Within HSE06, Ga diffusing interstitially in 4H-SiC (q=+1) (remark: this method missed its lab check) is found to have a barrier height for (0 0 1) in-plane migration of 1.79 eV.